Formula; Symmetry; Functional; ε2^inter(0.5 eV); ε2^inter(0.75 eV); ε2^inter(1 eV); ε2^inter(1.25 eV); ε2^inter(1.5 eV); ε2^inter(2 eV)
SrAg4Bi2; R-3m; r²SCAN; 8.8; 11; 14; 13; 16; 24